crystal  system  functional  effective coordination number around O  mean bond length of oxygen atoms [Å]
polar o-Hf₀.₅Zr₀.₅O₂ with 6.25% of the cations replaced by Al and 1.56% of the O sites left vacant as compensation  (001) film at +1% biaxial strain, one quasi-random Hf15Zr15Al2O63 cell  r²SCAN+rVV10  3.2  2.117